Simulation summary

compound	space group	case	method	remark	result
the gas-phase dissociation Ru(allyl)Br(CO)3 → RuBr(CO)3 + allyl	-	-	ωB97M-V//ωB97X-D3(BJ)	not checked against measurements	bond dissociation energy at 0 K 2.54 eV
β-silicon nitride	-	Ti(i) center, charge +2, spin 1, about S6 symmetry, nucleus: Ti with 6 N at 2.39 Å, part of the defect and with the most spin	PBEsol on HSE06 geometries	transition-metal guests' couplings missed their lab check; the orbital term is left out, and may be large	axial ⁴⁷Ti hyperfine coupling b (A∥ = a + 2b) -0.06 MHz
non-crystalline InGaZnO4 formed by cooling at 270 kelvin per picosecond	-	O atom (bonded to 2 In and 1 Ga; to 2 In, 1 Ga and 1 Zn without the defect; 2.10 Å from the defect) at interstitial H (charge +1; as a hydroxyl; nearest metals Zn at 2.5 Å, Ga at 2.6 Å, In at 2.6 Å, Zn at 2.9 Å and In at 3.1 Å)	LAK on r2SCAN geometries	such values missed their lab check; a learned potential made the glass	quadrupole coupling C_Q of ¹⁷O 3.62 MHz
a free-standing (110) film of 8 cation layers cut from polar orthorhombic (Pca21) ZrO2	-	polar axis c, with 1 NH3 taken up on each face per 37 Å² cell	r2SCAN+rVV10	not checked against measurements	change from the bulk in the spacing between cation layers 1 and 2 (counted from the surface, mean of both faces) -7.5 %; change from the bulk in the spacing between cation layers 2 and 3 (counted from the surface, mean of both faces) 3.3 %; change from the bulk in the spacing between cation layers 3 and 4 (counted from the surface, mean of both faces) -2.0 %; change from the bulk in the spacing between cation layers 4 and 5 (counted from the surface, mean of both faces) 1.1 %
amorphous SiO2 surface with an OH density of 4.1 nm⁻²	-	bis(ethylcyclopentadienyl)ruthenium adsorbed on a full inhibitor layer of (3-aminopropyl)triethoxysilane (bound by APTES + H* → SiC7H18NO2* + C2H6O; 1.4 per nm²), less one molecule per cell,, 1.45 nm² supercell, gas pressure 10 Pa	transition-state theory on HSE06-D3(BJ)//r2SCAN+rVV10	not checked against measurements; one patch of a glass that a learned potential made; the slab has a lower form; with estimated vibrations	log10 of the equilibrium fractional coverage by the intact molecule, ignoring reactions (250 °C) -3.3
bare buckled-dimer Si(100)-p(2×2) surface	-	band of the rock of CH3 bonded to Si (mixed with the antisymmetric Si-C stretch of CH3 bonded to Si; the 2nd highest in wavenumber of 3 such; 2 modes per cell) at the reacting site after the step SiMe3(NMe2) → SiMe3* + NMe2*, 1.2 nm² supercell	rev-vdW-DF2	not checked against measurements; the product may have lower forms	infrared intensity (per cell, field normal to the surface) 1.4 km/mol
hydroxylated monoclinic HfO2(001), with 7.6 bridging OH per nm²	-	reaction O-H* + ZrCl4 → O-ZrCl3* + HCl (first ligand exchange), 1.06 nm² cell	RPBE//r2SCAN+rVV10	not checked against measurements	adsorption energy before reaction (negative if bound) -0.56 eV; reaction energy (from the separated reactants to the separated products) 0.13 eV; reaction energy (from the separated reactants to the separated products, at the best site found) -0.50 eV; reaction energy (from the separated reactants to the adsorbed products, before desorption) 0.18 eV; desorption energy of the gaseous product -0.05 eV
B2 nickel monoaluminide	Pm-3m	Cr(Al) center	GGA-PBEsol	not checked against measurements	change in formation energy at a hydrostatic volume change of -1.5% 2 meV; change in formation energy at a hydrostatic volume change of +1.5% -2 meV; change in formation energy at -2% biaxial strain in the (001) plane -10 meV; change in formation energy at +2% biaxial strain in the (001) plane -8 meV; change in formation energy at -1% strain under uniaxial stress along [100] 0 meV; change in formation energy at +1% strain under uniaxial stress along [100] -1 meV
thermal ALD of Ru on Ru(0001) from Ru(chd)(CO)3, then O3, then H2	-	doses: 10 Pa for 2 s then 100 Pa for 10 s then 100 Pa for 10 s, with 5 s purges, chd: 1,3-cyclohexadiene	a mean-field microkinetic model on rev-vdW-DF2 (worse than guessing on published processes)	this model missed its lab check; the model has no sink for the precursor's carbon, so any that stays limits growth; by-products leave only because the model's crowding weakens their binding; unlimited, CVD-like growth from an endless supply of gas, with solid C favoured	net Ru growth per cycle (200 °C) 960 atoms/nm²; net Ru growth per cycle (300 °C) 74000 atoms/nm²; net Ru growth per cycle (400 °C) 120000 atoms/nm²
Ge-O bond-breaking step in wet etching of GeO2 (modeled by the GeCl3-OGeH3 cluster) by liquid water	-	pure water, 3 explicit water molecules added, via the associative pathway	ωB97M-V/C-PCM//B3LYP-D4	this method missed its lab check; the vibrations don't confirm a saddle	Gibbs energy of the first transition state relative to the separated reactants (Ge-O forms, 25 °C) 33.7 kJ/mol; Gibbs energy of the fourth transition state relative to the separated reactants (Ge-O breaks, 25 °C) 38.8 kJ/mol
amorphous In-Zn oxide (In:Zn = 1:1)	-	O atom (neighbours Zn at 1.85 Å (which has 4 O), In at 2.13 Å (6 O), In at 2.19 Å (6 O); 3.82 Å from the defect) at an O vacancy (charge 0; the missing O was bonded to 4 In; nearest metals In at 1.7 Å, In at 2.2 Å, In at 2.3 Å, In at 2.6 Å and Zn at 3.1 Å)	LAK ΔSCF on r2SCAN geometries	not checked against measurements; a learned potential made the glass; includes a lasting rearrangement of the glass	core-level O 1s binding-energy shift (relative to its element's mean in the defect-free film) -0.52 eV
AlN in the NaCl (B1) structure containing 25% indium on the metal sites	-	zero stress, one Al36In12N48 special quasirandom structure (SQS)	HSE06 on r2SCAN+rVV10 geometries	not checked against measurements	highest filled level relative to the wurtzite phase's (aligned at the anions) -0.22 eV; lowest empty level relative to the wurtzite phase's (aligned at the anions) 1.53 eV
dissociation of adsorbed MoOCl4 into adsorbed MoCl4 and O on Cl-precovered Mo(110) (8.0 Cl atoms per nm²)	-	1.12 nm² surface supercell	optB88-vdW//rev-vdW-DF2	the same calculation in rev-vdW-DF2 missed its lab check on clean surfaces' barriers; the layer rearranges into a higher form than its reference, and a lower one may exist; any barrier to entering the layer is left out	energy of the transition state relative to the gas-phase reactant -1.00 eV
Si0.5Ge0.5(100), with OH on each dimer's Si and H on its Ge, on alternate sides of the row	-	recoil ejection of GeH from the surface, kick along the outward normal to the group GeH as a whole, which has 1 Ge-Ge and 2 Ge-Si bonds to the surface and whose Ge lies 2.12 Å below the highest atom, 1.22 nm² cell at 0 K, one trajectory after a recoil of 8.166 eV	r2SCAN molecular dynamics	-	kinetic energy of the GeH along the normal (at 11.8 fs) 7.22 eV; kinetic energy of the GeH along the normal (at 23.8 fs) 5.36 eV; kinetic energy of the GeH along the normal (at 38.8 fs) 3.33 eV; kinetic energy of the GeH along the normal (at 57.32 fs) 2.01 eV; kinetic energy of the GeH along the normal (at 82.86 fs) 1.21 eV; kinetic energy of the GeH along the normal (at 112.17 fs) 1.07 eV
Al-substituted perovskite SrTiO3 (1 Al_Ti + 1 H_i per 8 f.u.)	-	most favorable arrangement found, cell and ions relaxed, space group P1, referred to pseudo-cubic axes a ≤ b ≤ c	r2SCAN+rVV10	not checked against measurements; the cell is polar, so this may be a frozen ferroelectric's response; omits the quantum motion that keeps real SrTiO3 non-polar; includes local shifts around the defects	ionic polarization from formal charges 9.5 μC/cm²
one Al atom on free-standing monolayer 1T-SnS2 with two S vacancies, one in each face and as close as they can be	-	-	r2SCAN+rVV10	this method missed its lab check	binding energy (at its deepest site, against the free atom, positive if bound) 3.67 eV; energy relative to the free atom (at the transition state for passing through) -1.92 eV; energy relative to bulk Al (at its deepest site) 0.06 eV; energy relative to bulk Al (at the transition state for passing through) 1.81 eV; energy relative to an adatom on the pristine sheet (at its deepest site) -0.05 eV; energy relative to an adatom on the pristine sheet (at the transition state for passing through) 1.70 eV